Calculated properties

compound & symmetry & system & method & remark & result \\
\hline
amorphous HfO2 with 6.7 OH groups/nm² & - & F atom (bonded to Hf; accepting an H bond from O) of intact adsorbed HfF4, adsorbed at an areal density of 0.84/nm² & r2SCAN+rVV10 & one small patch, and a learned potential made the glass & bonded F–Hf distance 1.95 Å; hydrogen-bond distance to the H of the donor O–H group 1.81 Å; z coordinate relative to the highest non-hydrogen atom of the slab without adsorbate 0.0 Å \\
uncovered (0001) face of ruthenium & - & F atom (bonded to Hf, and to Ru of the surface; one of 3 alike) of intact adsorbed HfF4, adsorbed at an areal density of 0.99/nm² & r2SCAN+rVV10 & - & bonded F–Hf distance 2.03 Å; r(F_ads–Ru_surf) 2.24 Å; z coordinate relative to the highest non-hydrogen atom of the slab without adsorbate 2.3 Å \\
hafnium silicate & I41/amd, tetragonal & complex of F incorporated on the O sublattice and a Si vacancy, defect charge -3, Cs point symmetry & DFT (r2SCAN) & - & shortest F–Hf bond length at the defect 2.028 Å; net μ_spin 0 Bohr magnetons \\